1. monoclinic Li$_{6}$H$_{5}$F in C2/m, monoclinic: HSEsol (remark: doubtful: it includes the strain energy of another functional's geometry) mixing energy relative to LiF and LiH in the Fm-3m structure 13.67 meV/atom